Simulation summary

Calculations on caesium hexachloroosmate (Cs2OsCl6) in Fm-3m, no. 225 with r2SCAN+rVV10 yield a formation energy per atom of -1.56 eV per atom.
With r2SCAN, we obtain for Pt7Ag intermetallic in Fm-3m, no. 225 a formation energy per atom of -0.01 eV per atom.
With r2SCAN, we obtain for PdAu14Sb in Amm2 a formation energy per atom of 0.00 eV per atom.
Calculations on Ta3AsTe3 in P63/m, no. 176 with r2SCAN yield a formation energy per atom of -0.46 eV per atom.
With r2SCAN, we obtain for Pu2H4Se in R-3m, no. 166 a formation energy per atom of -0.96 eV per atom.
Calculations on FeNiIr2 intermetallic in I4/mmm, no. 139 with r2SCAN yield a formation energy per atom of -0.09 eV per atom.
Calculations on the potassium plutonium chloride KPu4Cl12 in Im-3, no. 204 with r2SCAN+U yield a formation energy per atom of -2.38 eV per atom.
With r2SCAN+rVV10, we obtain for the bismuth gallium aluminum selenide BiGaAlSe4 in P4/nnc, no. 126 a formation energy per atom of -0.74 eV per atom.
With r2SCAN+rVV10, we obtain for Rb3BiPu2Te6 in C2/m a formation energy per atom of -1.21 eV per atom.
With r2SCAN+rVV10, we obtain for VSb in Pmma a formation energy per atom of -0.08 eV per atom.
Calculations on CuHfTiS4 in Imma with r2SCAN yield a formation energy per atom of -1.45 eV per atom.
Calculations on Y3Ir2PtZn3 intermetallic in P-62m, no. 189 with r2SCAN yield a formation energy per atom of -0.83 eV per atom.